Task: estimate the transition-state theory on optB88-vdW//r2SCAN+rVV10 (no better than guessing on published processes) result for the initial uptake of HfI4 after the inhibitor aniline (100 Pa; a full layer wherever it stays) on clean W(110) vs. a-Si3N4 bearing 4.3 NH2/nm² and 4.3 NH/nm² (under 10 Pa of precursor) (remark: r2SCAN+rVV10 missed its lab check on sticking probabilities; first steps on ideal surfaces, not a film's selectivity; one patch of a glass that a learned potential made; the slab has a lower form; this approach missed its lab check on selectivity; uptake on Si3N4 may be too high; uptake on W(110) may be too high).
Answer: lg of the substrate-to-substrate uptake rate ratio, W(110) divided by Si3N4, T = 150 °C 0.0, lg of the substrate-to-substrate uptake rate ratio, W(110) divided by Si3N4, T = 250 °C 0.0 and lg of the substrate-to-substrate uptake rate ratio, W(110) divided by Si3N4, T = 350 °C 0.0